Calculated properties

(111) facet of In2O3 in the bixbyite structure, hydroxylated to 3.4 bridging OH per nm², surface In atom (bonded to 5 O; 1.3 Å below the surface's top heavy atom; one of 3 alike) by r2SCAN on r2SCAN+rVV10 geometries => Bader charge of In (ground state) 1.88 e, Bader charge of In (with the core hole, counting its charge) 2.29 e
indium phosphide (InP), C replacing P (C(P)), charge -1 by r2SCAN meta-GGA => Bader charge of In (mean over 4 atoms 2.2 Å from the defect's centre) 0.89 e, Bader charge of P (mean over 12 atoms 4.1 Å from the defect's centre) -0.84 e